DFT results

Q: What does HSE06 give for rhombohedral ThNF (space group R-3m) (remark: without LO-TO splitting)?
A: The highest Γ-point phonon frequency is 577 cm-1.

Task: estimate the PBEsol result for MnNi3Ga2 (space group P-3m1) (-1.5% biaxial strain in the (0001) plane) (remark: without LO-TO splitting).
Answer: highest Γ-point phonon frequency 270 cm-1

Q: What does optB88-vdW give for NiPd2Zn (space group Fm-3m) (remark: without LO-TO splitting)?
A: The highest Γ-point phonon frequency is 200 cm-1.

Q: What does r2SCAN give for RbTlPb2Cl6 (space group R3) (remark: without LO-TO splitting)?
A: The highest Γ-point phonon frequency is 240 cm-1.